Within PBEsol, tetragonal KRb2MoSe4 (I-42m) is found to have a magnetic moment of 0.11 μB per atom. Within PBEsol, an orthorhombic CoAl2TeO8(010) slab (Cmmm) (t_film = 9.5 Å) is found to have a surface energy of 0.67 J/m². Within TASK, a sheet of FeWO4Cl (P4/nmm) (2 layers) (remark: not the ground state) is found to have an ionization energy of 8.83 eV. Within PBEsol, hexagonal ThTl2F6 (P-62m) is found to have a calculated widest gap near the Fermi level of 3.700 eV and a calculated gap between filled and empty levels of 3.700 eV. A neutral Ti vacancy (site 1 of 2) in ZrTi4Fe5 (P4/mmm) (40-atom cell) was studied in r2SCAN, where its density of states within about 0.4 eV of the Fermi level equals 0.411 states/eV per atom. BaSr3Se3Te (Pmmm) was studied in r2SCAN, where its bulk modulus equals 40 GPa. Neutral Se on the S site (site 1 of 3) in monoclinic Pb2SSe (Pm) (pure-element reservoirs, 24-atom supercell) was studied in r2SCAN, where its formation energy equals -0.03 eV. an orthorhombic Ti3C2N(010) slab (Immm) (t_film = 6.4 Å) was studied in LDA (remark: doubtful: it includes the strain energy of another functional's geometry), where its surface energy equals 1.96 J/m².